DFT results

Task: estimate the PBEsol result for indium-site silicon (SiIn) in InGaAlN3 (Imm2) (substituted fraction x = 1/5).
Answer: substitution energy -1.7 eV

Task: estimate the RPBE result for germanium-site sulfur (SGe) in SiGe (Imm2) (substituted fraction x = 1/16) (remark: doubtful: it includes the strain energy of another functional's geometry).
Answer: substitution energy 1.2 eV